Crystal & Space group & Case & Theory & Remark & Result & observed \\
\hline
triclinic potassium iodate & P1, No. 1 & - & r2SCAN meta-GGA & doubtful & ΔHf -1.1 eV/atom & formation enthalpy = -121.69 kcal/mol (298 K) \\
orthorhombic Cd₃Pt₃SbSn & Pmm2, No. 25 & - & r2SCAN meta-GGA & - & average DOS within approximately ±0.2 eV of the Fermi level 0.289 states/eV per atom & - \\
Ru4CuAl5 & P-6m2 & - & MACE-MPA-0 (machine-learned potential) & - & C44 85.27 GPa & - \\
trigonal Al₂Si₂Sr & P-3m1, No. 164 & +2% strain applied along the [0001] axis & DFT (PBEsol) & without LO-TO splitting & ω_max(Γ) 368 1/cm & - \\